Calculated properties

At the r2SCAN+U level, K1 O7 V3 in C2/m shows an E_form of -2.45 eV per atom.
At the r²SCAN level, Ga12 Mg6 Rh1 in R-3 shows an absorptive part of the interband relative permittivity at 0.5 eV of 214, an absorptive part of the interband relative permittivity at 0.75 eV of 132, an absorptive part of the interband relative permittivity at 1 eV of 75, an absorptive part of the interband relative permittivity at 1.25 eV of 53, an absorptive part of the interband relative permittivity at 1.5 eV of 41 and an absorptive part of the interband relative permittivity at 2 eV of 29.